Simulation summary

tetragonal Zn2TiSb in P4/mmm, No. 123 / r2SCAN meta-GGA / density: 7.314 g/cm³ / mean distance to the nearest neighbour: 2.866 Å / lattice constant a: 4.054 Å / lattice constant c: 4.150 Å / mean distance from the Zn site to its 12 nearest neighbours: 2.889 Å
Mo2SeTe3 in Pm, +1.5% uniaxial strain along [100] / rVV10 / density of states within about 0.2 eV of the Fermi level: 0.389 states/eV per atom / energy relative to the unstrained cell: 1.918 meV/atom / uniaxial stress, positive in tension: 1.455 GPa